Simulation summary

We ran r²SCAN on KNaTaNbO$_6$ (Pmmm) and found that its E$_f$ is -2.9 eV/atom.